crystal	space group	method	remark	highest optical phonon frequency at Γ [cm-1]
In4PAs3	I-42m	GFN1-xTB (tight binding)	without LO-TO splitting	324